DFT results

| Crystal | Space group | Method | Result |
|---|---|---|---|
| SrRaSF2 | P4/nmm, tetragonal | r²SCAN+rVV10 | mass per unit volume 5.61 g cm⁻³; E_hull (compound itself excluded from the hull) 44 meV per atom; cohesive energy (E_coh) 5.13 eV per atom |
| Hg5K2 | P4/mbm, tetragonal | r2SCAN meta-GGA | mass per unit volume 7.33 g cm⁻³; E_hull (compound itself excluded from the hull) 95 meV per atom; cohesive energy (E_coh) 0.76 eV per atom; D(EF) 0.48 per eV per atom |
| BeReB | Pnma, orthorhombic | r2SCAN meta-GGA | mass per unit volume 12.55 g cm⁻³; E_hull (compound itself excluded from the hull) 80 meV per atom; cohesive energy (E_coh) 6.20 eV per atom; D(EF) 0.09 per eV per atom |
| NiVB | Cmcm, orthorhombic | r2SCAN meta-GGA | mass per unit volume 7.04 g cm⁻³; cohesive energy (E_coh) 5.75 eV per atom; D(EF) 0.609 per eV per atom |